Calculated properties

Al$_2$CuNiSi$_2$ (P-4m2), pair: Cu Ni
functional: a learned potential
cost of the cheapest exchange of two atoms by a learned potential: 0.04 eV
height of the lowest other order in a small cell by a learned potential: -1 meV per atom

LaRu4Ir4Ga8 (I4/mmm), pair: Ir Ru
functional: a learned potential
cost of the cheapest exchange of two atoms by a learned potential: -0.28 eV
height of the lowest other order in a small cell by a learned potential: -20 meV per atom

In$_2$Pd$_3$Sr (P6mm), pair: In Pd
functional: a learned potential
cost of the cheapest exchange of two atoms by a learned potential: 1.40 eV
height of the lowest other order in a small cell by a learned potential: 70 meV per atom

Ti2NbIn (Fm-3m), pair: Nb Ti
functional: a learned potential
cost of the cheapest exchange of two atoms by a learned potential: 0.50 eV
height of the lowest other order in a small cell by a learned potential: 155 meV per atom

SrRh2Ga2 (I4/mmm), pair: Ga Rh
functional: a learned potential
cost of the cheapest exchange of two atoms by a learned potential: 2.47 eV
height of the lowest other order in a small cell by a learned potential: 124 meV per atom